DFT results

* a single Co adatom on Ta(110) with Bi in a quarter of its top layer: RPBE (remark: the same calculation in r2SCAN+rVV10 missed its lab check on metal adatoms; the adatom is metastable, as it's lower once it enters or rearranges the surface; probably depends on the cell's size; functionals disagree on its spin; the added element's arrangement is assumed) adsorption energy referenced to the isolated gas-phase atom (negative if bound) -4.002 eV
* elementary step CoH(PF3)4* → CoH(PF3)3* + PF3* on the Co/Si termination of CoSi(100) in the presence of 15.4 preadsorbed Si atoms/nm², supercell area of 1.56 nm²: optB88-vdW//rev-vdW-DF2 (remark: the same calculation in rev-vdW-DF2 missed its lab check on clean surfaces' barriers; the layer is metastable; a lower path, on which other bonds change too, may exist) activation barrier relative to the adsorbed reactant 1.42 eV, reverse barrier referenced to the products adsorbed separately 1.92 eV, apparent activation barrier, referenced to the gas-phase reactant 0.53 eV